First-principles data

Task: estimate the r2SCAN result for Al substituting for B in YRh3B2 (space group P6/mmm) (1 in 12).
Answer: density of states within about 0.4 eV of the Fermi level 0.352 states/eV per atom

Task: estimate the r2SCAN result for a two-dimensional structure of ordered GaTe0.5S0.5.
Answer: mean electron mass 0.23 m_e

Task: estimate the r2SCAN result for O3-sodium cobalt oxide(11-20) (space group R-3m, No. 166) (4.3 Å film) (remark: doubtful: the run may have ended in a false, metastable or unconverged electronic or spin state).
Answer: ionization energy 4.57 eV

Task: estimate the PBEsol result for the neutral H_i defect in Cd4Zn2Se5Te (space group Cm, No. 8) (36-atom cell, from the pure elements).
Answer: defect formation energy 1.89 eV

Task: estimate the SCAN+rVV10 result for S substituting for As (next to 4 Ga) in InGa2P2As (space group Pmm2) (1 in 4) (remark: doubtful: it includes the strain energy of another functional's geometry).
Answer: substitution energy 0.31 eV

Q: What does HSE06 give for Cd2Zn3S4Se(1 0 0) (space group I-4m2, No. 119) (3.9 Å film)?
A: The calculated band gap is 3.28 eV.

Q: What does vdW-DF2 give for Ba2Sc2O2Te3 (space group C2/m)?
A: The hole mass (harmonic mean over directions) is 0.356 m_e.

Q: What does MACE-MPA-0 (machine-learned potential) give for MnGaAl (space group Amm2)?
A: The volume is 16.4 Å³/atom.

Q: What does PBEsol give for the neutral V_Si defect in CoAlSi (space group F-43m, No. 216) (24-atom cell)?
A: The density of states within about 0.4 eV of the Fermi level is 0.618 states/eV per atom.

Task: estimate the PBEsol result for the neutral H_i defect in SrIrRhO6 (space group P312, No. 149) (27-atom cell).
Answer: density of states within about 0.4 eV of the Fermi level 0.658 states/eV per atom, spin polarisation near the Fermi level 3.86 %, net spin moment of the cell 3.074 μB and largest spin moment on one atom 0.444 μB

Q: What does MACE-MPA-0 (machine-learned potential) give for the Au_Co defect in Mn2CoAl (space group F-43m, No. 216) (1 in 8)?
A: The substitution energy is 0.95 eV.

Task: estimate the r²SCAN+D3(BJ)-ATM result for the neutral Ca_i defect in Ca2Au3InGa4 (space group P-4m2, No. 115) (30-atom cell).
Answer: density of states within about 0.4 eV of the Fermi level 0.359 states/eV per atom

Task: estimate the r2SCAN result for the Br_O defect (site 2 of 3) in Sr2Sn3O8 (space group C2/m, No. 12) (1 in 16).
Answer: lattice constant a 12.30 Å, lattice constant b 6.662 Å, lattice constant c 5.430 Å, mean distance from the doped site to its 2 nearest neighbours 2.743 Å and change in volume per atom 5.601 %

Q: What does WC give for Au2Ag6Sb(0 1 0) (space group Immm, No. 71) (17.4 Å film)?
A: The calculated band gap is 0.00 eV.

Q: What does r²SCAN+rVV10 give for Co2AlGe (space group Fm-3m)?
A: The density of states within about 0.4 eV of the Fermi level is 0.303 states/eV per atom, the spin polarisation near the Fermi level is 39.00 % and the largest spin moment on one atom is 0.794 μB.

Q: What does HISS+SOC give for NaZr2AsTe2(11-20) (space group R-3m, No. 166) (4.0 Å film)?
A: The calculated band gap is 0.34 eV.

Task: estimate the HISS+SOC result for VWMo2Si8(0 1 0) (space group Cmm2, No. 35) (3.9 Å film).
Answer: work function 4.63 eV

Task: estimate the HSE06 result for the (0 1 0) facet of lanthanum orthoniobate (LaNbO4) (space group P2/c, No. 13) (17.0 Å film).
Answer: mean distance to the nearest neighbour 1.957 Å, distance between the film's outermost nuclei 16.20 Å and shortest distance between two atoms 1.808 Å

Task: estimate the r²SCAN+D3(BJ) result for Re substituting for Ti in corundum-type Ti2O3 (space group R-3c) (1 in 16).
Answer: substitution energy 5.32 eV

Q: What does PBEsol give for the Cl_S defect (3-fold site) in marrite (AgPbAsS3) (1 in 12)?
A: The substitution energy is -0.10 eV.

Task: estimate the HSE06 result for the neutral V_Nb defect (site 1 of 2) in ordered Ta0.2Nb0.8C (space group R-3m, No. 166) (40-atom cell).
Answer: density of states within about 0.4 eV of the Fermi level 0.257 states/eV per atom

Q: What does HISS give for a neutral Y vacancy (11-fold site) in Y6NiSb2 (space group P-62m) (27-atom cell) (remark: doubtful)?
A: The net spin moment of the cell is 9.791 μB.

Task: estimate the HSE06 result for Mg4Zn12S4Te11I (space group Cm, No. 8).
Answer: calculated gap between filled and empty levels 0.000 eV

Task: estimate the r²SCAN+SOC result for Nb2MoN3 (space group P-6m2, No. 187).
Answer: density of states within about 0.4 eV of the Fermi level 0.394 states/eV per atom

Task: estimate the r²SCAN+D4 result for CsAgS3 (space group C2/c).
Answer: calculated widest gap near the Fermi level 1.536 eV and calculated gap between filled and empty levels 1.536 eV

Q: What does HSE06 give for Mg4Zr4ZnCd (space group Cmmm, No. 65)?
A: The bulk modulus is 68 GPa.

Measurements on undoped TiO2 (phase not stated) find a band gap of 3.04 eV.
Task: estimate the HSE06 result for the Y_Ti defect in baddeleyite-type titanium(IV) oxide (25% Y) (remark: doubtful).
Answer: calculated widest gap near the Fermi level 2.433 eV

Task: estimate the r²SCAN+D3(BJ)-ATM result for vanadium at the Mo position in monoclinic double perovskite Sr2CaMoO6 (1 in 4).
Answer: net spin moment of the cell 1 μB and largest spin moment on one atom 0.237 μB

Task: estimate the PBEsol result for the neutral S_Ni defect in gersdorffite (nickel arsenide sulfide) (space group P2_13, No. 198) (24-atom cell).
Answer: density of states within about 0.4 eV of the Fermi level 0.462 states/eV per atom

Task: estimate the mBEEF result for the Fe_V defect (next to 2 Al, 6 Cr and 6 V) in V6Cr5Al (space group Immm, No. 71) (8.33% Fe).
Answer: density of states within about 0.4 eV of the Fermi level 0.775 states/eV per atom

Task: estimate the WC result for Rb2RuI6(1 1 1) (space group Fm-3m, No. 225) (19.1 Å film).
Answer: calculated band gap 0.00 eV

Q: What does r²SCAN+D4 give for a neutral Ca interstitial in Ca2BN (space group C2/m) (24-atom cell)?
A: The density of states within about 0.4 eV of the Fermi level is 0.337 states/eV per atom.